First-principles data

| Formula | Symmetry | Theory | Result |
|---|---|---|---|
| monoclinic Ba6PN2F3 | C2/m, monoclinic | r2SCAN+rVV10 | valence-band separation Ev1 − Ev2 0.02 eV |
| Rb4AmO4 | C2/m | r²SCAN | E_f -1.84 eV per atom |